DFT results

formula & space group & system & theory & remark & result \\
\hline
interstitially incorporated W in amorphous Ta$_{2}$N & - & relaxed from the largest voids, site-averaged & r2SCAN meta-GGA & not checked against measurements; a learned potential made the glass; the glass settled further at some sites; an estimate, as the glass settled further at some sites & solution energy with bulk tungsten as the reference state 0.74 eV \\
hexagonal NbSi$_{2}$ & P6$_{2}$22 & B trapped at a vacancy of Nb, B uptake from B$_{2}$H$_{6}$ with H$_{2}$ evolution, at a site bordered by 4 Si, counting the cost of creating the vacancy by moving one Nb to its elemental phase & PBEsol on rescaled r²SCAN geometries & not checked against measurements & E$_{sol}$ (no ZPE) 4.43 eV; impurity solution energy after r2SCAN zero-point correction 4.11 eV \\
trigonal Ni$_{2}$Al$_{3}$ & P$\bar{3}$m1 & Y at the Ni position, rich limits from the elemental reference phases or the onset of spontaneous vacancy formation, neglecting secondary compound phases & RPBE on r²SCAN geometries & not checked against measurements & heat of solution of bulk yttrium at the Ni-rich limit 3.06 eV; heat of solution of bulk yttrium at the Al-rich limit 1.57 eV \\
an extra Bi atom in hydrogenated amorphous silicon nitride (SiN:H) with 20% H & - & charge -1, Fermi level at mid-gap, mean over cells' lowest sites & PBEsol on r²SCAN geometries & not checked against measurements; the glass is a bond-switching model; the guest binds to a flaw of the glass in some cells; this method may prefer other sites & solution energy with bulk bismuth as the reference state 2.10 eV; E$_{sol}$ vs. isolated Bi atom -0.80 eV \\
hexagonal Hf & P6$_{3}$/mmc & substitutional Cr dopant & r2SCAN meta-GGA & not checked against measurements & E$_{sol}$(Cr) vs. bulk Cr 0.82 eV \\
TiB2 & P6/mmm & interstitial Au & PBEsol on r²SCAN geometries & not checked against measurements; may not be converged with the cell's size; it pushes an atom of B off its site & E$_{sol}$(Au) vs. bulk Au 11.22 eV \\
interstitially incorporated Mg in amorphous Ru$_{50}$Ti$_{50}$ & - & relaxed from the largest voids, site-averaged & RPBE on r²SCAN geometries & not checked against measurements; a learned potential made the glass & solution energy with bulk magnesium as the reference state 0.65 eV; saddle-point energy of the lowest-barrier hop relative to bulk Mg 1.40 eV \\
hexagonal Ti$_{2}$AlN & P6$_{3}$/mmc & Pt at the Ti position & PBEsol on r²SCAN geometries & not checked against measurements & dissolution energy of Pt with elemental bulk Pt and Ti as reference states 2.11 eV \\
hexagonal WC & P$\bar{6}$m2 & interstitial P, lowest-energy site, P referenced to PH$_{3}$ with H$_{2}$ as by-product & PBEsol on rescaled r²SCAN geometries & not checked against measurements; the small cell strains the interstitial, raising its energy & E$_{sol}$ (no ZPE) 5.80 eV; impurity solution energy after r2SCAN zero-point correction 5.65 eV \\
orthorhombic TiSi$_{2}$ & Cmcm & B trapped at a vacancy of Si, the lowest of the inequivalent Si sites, B next to 2 Si and 6 Ti, including the vacancy's formation, B taken from α-rhombohedral B, removed Si referred to the pure element & r2SCAN meta-GGA & not checked against measurements & E$_{sol}$ (no ZPE) 0.33 eV \\
cubic PtAl$_{2}$ & Fm$\bar{3}$m & K at the Al position, rich limits from the elemental reference phases or the onset of spontaneous vacancy formation, neglecting secondary compound phases & RPBE on r²SCAN geometries & not checked against measurements & heat of solution of bulk potassium at the Pt-rich limit 2.47 eV; heat of solution of bulk potassium at the Al-rich limit 3.79 eV \\
interstitially incorporated Ni in amorphous ZnSnO$_{3}$ & - & total charge +3, E$_{F}$ halfway between the band edges, sample mean over cells with the metal at each cell's lowest-energy site & DD-PBE0 on r²SCAN geometries & not checked against measurements; a learned potential made the glass; charge or spin leaves the guest in some cells & E$_{sol}$ vs. isolated Ni atom -5.18 eV \\